compound; symmetry; theory; remark; result
Li3Sb; Fm-3m; HSE06; -; "ε_inf 8.91; lowest optical phonon frequency at Γ 166 1/cm; maximum zone-center phonon frequency with LO-TO splitting 344 1/cm"
LiNi2FeO6; R3; r²SCAN+U; -; "maximum atomic magnetic moment μ_max 3.84 μB; saturation magnetization 0.64 T; magnetic energy difference ΔE = E_other − E_FM (lowest-energy other order) 7 meV per magnetic atom"
Na2Ca3Al2F14; I213; at 0 K, r²SCAN; -; "maximum r_ij^S 0.33 pm/V; maximum n³r (clamped) 0.90 pm/V; clamped n³r/ε in the optimal direction (ε parallel to the applied field) 0.13 pm/V"
Zr3Ti2Sb3Se; P63/mcm; r2SCAN; -; cell volume per atom 20 Å³ per atom
Nb3Mo3SnSi; R3; r²SCAN+rVV10; -; "calculated density 9.03 g/cc; energy relative to competing phases 39 meV/atom; crystal binding energy relative to isolated atoms 6.12 eV atom⁻¹; total density of states (TDOS) at E_F 0.38 per eV per atom"
BaNH; I4mm; G0W0 with spin-orbit coupling; -; calculated band gap 3.0 eV
Na2VO2N; C2/c; r²SCAN+rVV10; -; cell volume per atom 13 Å³ per atom
K2AuOH; P21/m; r2SCAN; -; cell volume per atom 23 Å³ per atom
LiInGa; Pnma; r2SCAN; -; "solar absorptance of a flat surface 35 %; LSPR quality factor −ε′/ε″ (λ = 350 nm) 1.10; reflectance at 350 nm 69 %; T_vis (daylight, 10 nm thick film) 16 %; reflectance contrast between polarisations at 350 nm 13 points; plasma frequency anisotropy ω_p,mid/ω_p,max along the principal axes 0.97"
CeIrPt4Si; P4/mmm; r2SCAN; -; ΔE_f -0.8 eV atom⁻¹
MgPdF6; R-3; r2SCAN; -; static dielectric constant used in the polaron calculation 5.0
BaSrTe2S6; R3; r2SCAN; -; cell volume per atom 30 Å³ per atom
Ga(NH2)F2; Amm2; the Bethe-Salpeter equation (on r²SCAN's bands); -; "BSE binding energy of the lowest singlet exciton 0.922 eV; splitting between the lowest singlet and the lowest bright exciton 0.000 meV; total oscillator strength of the lowest bright exciton 3.58 per nm³; oscillator strength of the first bright exciton along its strongest polarization direction 10.7 per nm³; ΔE_ST 231.6 meV"
Eu2H3Cl; P-3m1; r2SCAN; -; ΔE_f -1.2 eV atom⁻¹
Sc2Zr3O9; P-1; r2SCAN; -; calculated band gap 4.5 eV
ErMg2 Laves phase; -; r2SCAN; 4f levels left out; calculated band gap 0.0 eV